We ran HSE06 on the (111) facet of Mg<sub>2</sub>RuH<sub>6</sub> (space group No. 225) (3.8 Å film) and found that its conduction band minimum below the vacuum level is 1.3 eV.
We ran r2SCAN on the (100) facet of barium aluminum sulfide (space group No. 125) (11.5 Å film) and found that its conduction band minimum below the vacuum level is 2.5 eV.
We ran HISS on the (111) surface of Li2PtH6 (space group Fm-3m) (3.8 Å film) and found that its conduction band minimum below the vacuum level is 2.0 eV.
When the (11-20) facet of ordered Ba<sub>0.5</sub>Ca<sub>0.5</sub>As (space group No. 187) (14.2 Å film) is calculated with TASK, the conduction band minimum below the vacuum level is 1.9 eV.
When the (010) facet of ordered CdSe<sub>0.5</sub>Te<sub>0.5</sub> (space group No. 8) (6.7 Å film) is calculated with HISS, the conduction band minimum below the vacuum level is 3.6 eV.
We ran r2SCAN on the (010) facet of Cs<sub>2</sub>BaSn<sub>2</sub>S<sub>4</sub> (space group No. 12) (8.3 Å film) and found that its conduction band minimum below the vacuum level is 1.8 eV.
In experiments on MnO2 (β, P42/mnm), the electron affinity is 5.29 eV (pyrolytic, high vacuum after heat treatment). We ran HISS on the (110) facet of manganese(IV) oxide (space group No. 87) (13.7 Å film) (remark: not the ground state) and found that its conduction band minimum below the vacuum level is 7.0 eV.
We ran r2SCAN on the (11-20) surface of K2Hg2AsSb (space group P3m1) (9.3 Å film) and found that its conduction band minimum below the vacuum level is 2.9 eV.